DFT results

clean ruthenium (0001) surface, reaction [C2H3O2]* + RuCpEt(CO)2 → [C2H3O2]Ru(C5H5)Et(CO)* + CO (RuCpEt(CO)2 = dicarbonyl(cyclopentadienyl)(ethyl)ruthenium) at a full inhibitor layer of acetic acid (bound by AcOH → C2H3O2* + ½ H2; 7.6 per nm²), 1.57 nm² cell by r²SCAN+rVV10 (remark: an unconfirmed saddle) -> Bader charge on the reacting O atom in the transition state -1.24 e, Bader charge on the reacting Ru atom in the transition state 0.85 e, Bader charge on the reacting C atom in the transition state 1.12 e
a-Si3N4 slab terminated by NH2 (4.3 nm⁻²) and NH (4.3 nm⁻²), reaction [C2H3O2]* + Mo(CO)6 → [C2H3O2]Mo(CO)5* + CO at a full inhibitor layer of acetic acid (bound by AcOH + NH2* → C2H3O2* + NH3; 4.3 per nm²), less one molecule per cell,, 1.16 nm² cell by r²SCAN+rVV10 (remark: one patch of a glass that a learned potential made; the slab has a lower form) -> Bader charge on the reacting O atom in the transition state -1.25 e, Bader charge on the reacting Mo atom in the transition state 1.48 e, Bader charge on the reacting C atom in the transition state 1.14 e
TiN(111), with a full layer of O in the places of the next N, and H on one O in three, reaction O-H* + HfCl4 → O-HfCl3* + HCl (first ligand exchange), 0.93 nm² cell by r²SCAN+rVV10 -> Bader charge on the reacting O atom in the transition state -1.30 e, Bader charge on the reacting H atom in the transition state 0.43 e, Bader charge on the reacting Hf atom in the transition state 2.53 e, Bader charge on the reacting Cl atom in the transition state -0.43 e
a-TiO2 slab with 4.1 surface OH per nm², reaction O-H* + Ru(PhEt)(Et-chd) → O-Ru(Et-chd)(PhEt·H)* (Ru(PhEt)(Et-chd) = (1-ethyl-1,4-cyclohexadiene)(ethylbenzene)ruthenium), 1.46 nm² cell by r²SCAN+rVV10 (remark: one patch of a glass that a learned potential made; the saddle covers only part of the step) -> Bader charge on the reacting O atom in the transition state -0.99 e, Bader charge on the reacting H atom in the transition state 0.15 e, Bader charge on the reacting Ru atom in the transition state 0.74 e, Bader charge on the reacting C atom in the transition state -0.04 e
a-SiO2 slab with 4.1 surface OH per nm², reaction O-H* + HfCp(NMe2)3 → O-Hf(C5H5)(NMe2)2* + HNMe2 (HfCp(NMe2)3 = (cyclopentadienyl)tris(dimethylamido)hafnium) at a full inhibitor layer of bis(dimethylamino)dimethylsilane (bound by SiMe2(NMe2)2 + H* → SiC4H12N* + C2H7N; 2.1 per nm²), 1.45 nm² cell by r²SCAN+rVV10 (remark: an unconfirmed saddle; one patch of a glass that a learned potential made; the slab has a lower form) -> Bader charge on the reacting O atom in the transition state -1.58 e, Bader charge on the reacting H atom in the transition state 0.46 e, Bader charge on the reacting Hf atom in the transition state 2.37 e, Bader charge on the reacting N atom in the transition state -1.19 e
hydroxylated m-ZrO2(-111) with 4.5 × 10¹⁴ bridging OH/cm², reaction O-[C4H12NSi]* + Hf(NMe2)4 → O-Hf(NMe2)3* + [C4H12NSi]NMe2* (Hf(NMe2)4 = tetrakis(dimethylamido)hafnium) at a full inhibitor layer of bis(dimethylamino)dimethylsilane (bound by SiMe2(NMe2)2 + H* → SiC4H12N* + C2H7N; 2.3 per nm²), less one molecule per cell,, 1.33 nm² cell by r²SCAN+rVV10 (remark: an unconfirmed saddle) -> Bader charge on the reacting O atom in the transition state -1.37 e, Bader charge on the reacting Si atom in the transition state 2.97 e, Bader charge on the reacting Hf atom in the transition state 2.50 e, Bader charge on the reacting N atom in the transition state -1.43 e
Cu2O(100) with 5.6 bridging OH per nm² (a model of copper's native oxide), reaction O-H* + Ru(tmm)(CO)3 → O-Ru(CO)3(tmm·H)* (Ru(tmm)(CO)3 = tricarbonyl(trimethylenemethane)ruthenium) at a full inhibitor layer of 3-hexyne (bound by hexyne + H* → C6H11*; 2.8 per nm²), less one molecule per cell,, 1.43 nm² cell by r²SCAN+rVV10 -> Bader charge on the reacting O atom in the transition state -1.13 e, Bader charge on the reacting H atom in the transition state 0.45 e, Bader charge on the reacting Ru atom in the transition state 1.01 e, Bader charge on the reacting C atom in the transition state -0.19 e
a-Al2O3 slab with 7.2 surface OH per nm², reaction O-H* + Mo(PhEt)2 → O-Mo(PhEt)(PhEt·H)* (Mo(PhEt)2 = bis(ethylbenzene)molybdenum) at a full inhibitor layer of acetylacetone (enol) (bound by Hacac + OH* → C5H7O2* + H2O; 3.6 per nm²), 1.11 nm² cell by r²SCAN+rVV10 (remark: one patch of a glass that a learned potential made; the slab has a lower form) -> Bader charge on the reacting O atom in the transition state -1.44 e, Bader charge on the reacting H atom in the transition state 0.42 e, Bader charge on the reacting Mo atom in the transition state 1.27 e, Bader charge on the reacting C atom in the transition state -0.16 e
a-HfO2 slab with 6.7 surface OH per nm², reaction O-H* + MoO2Cl2 → O-MoO2Cl* + HCl at a full inhibitor layer of 3-hexyne (bound by hexyne + H* → C6H11*; 2.5 per nm²), 1.19 nm² cell by r²SCAN+rVV10 (remark: an unconfirmed saddle; one patch of a glass that a learned potential made) -> Bader charge on the reacting O atom in the transition state -1.12 e, Bader charge on the reacting H atom in the transition state 0.51 e, Bader charge on the reacting Mo atom in the transition state 2.60 e, Bader charge on the reacting Cl atom in the transition state -0.57 e
w-CoO(0001) with a bridging OH density of 5.7 × 10¹⁴ cm⁻² (Co native oxide model), reaction O-H* + Hf(NMe2)4 → O-Hf(NMe2)3* + HNMe2 (Hf(NMe2)4 = tetrakis(dimethylamido)hafnium) at a full inhibitor layer of aniline (bound by aniline + OH* → C6H6N* + H2O; 3.6 per nm²), less one molecule per cell,, 1.40 nm² cell by r²SCAN+rVV10 (remark: the reference layer relaxed to a lower form) -> Bader charge on the reacting O atom in the transition state -1.31 e, Bader charge on the reacting H atom in the transition state 0.55 e, Bader charge on the reacting Hf atom in the transition state 2.48 e, Bader charge on the reacting N atom in the transition state -1.24 e
a-Ta2O5 slab with 4.7 surface OH per nm², reaction Ru(tmm)(CO)3 → Ru(tmm)(CO)2* + CO (Ru(tmm)(CO)3 = tricarbonyl(trimethylenemethane)ruthenium) at a full inhibitor layer of acetylacetone (enol) (bound by Hacac + OH* → C5H7O2* + H2O; 3.1 per nm²), 1.27 nm² cell by r²SCAN+rVV10 (remark: an unconfirmed saddle; one patch of a glass that a learned potential made; the slab has a lower form) -> Bader charge on the reacting O atom in the transition state -1.23 e, Bader charge on the reacting Ru atom in the transition state 0.87 e, Bader charge on the reacting C atom in the transition state 1.18 e
clean molybdenum (110) surface, reaction MoO2Cl2 → MoOCl2* + O* at a full inhibitor layer of methanesulfonic acid (bound by MeSO3H → CH3SO3* + ½ H2; 5.9 per nm²), 1.54 nm² cell by r²SCAN+rVV10 (remark: an inhibitor lifts off the surface, over an unknown barrier; includes a rearrangement of the surface; the inhibitors move aside, over an unknown barrier) -> Bader charge on the reacting O atom in the transition state -1.09 e